DFT results

| Compound | Functional | Remark | Rate constant k(25 °C) per path for hops along the step's lower edge [s⁻¹] | Rate constant k(100 °C) per path for hops along the step's lower edge [s⁻¹] | Rate constant k(250 °C) per path for hops along the step's lower edge [s⁻¹] | Rate constant k(400 °C) per path for hops along the step's lower edge [s⁻¹] |
|---|---|---|---|---|---|---|
| a single Co adatom at a B step (with a triangular microfacet) of Au(111) | transition-state theory on RPBE with r2SCAN+rVV10's prefactor | the same calculation in r2SCAN+rVV10 missed its lab check on barriers | 9.8e+07 | 7.6e+08 | 7.9e+09 | 2.9e+10 |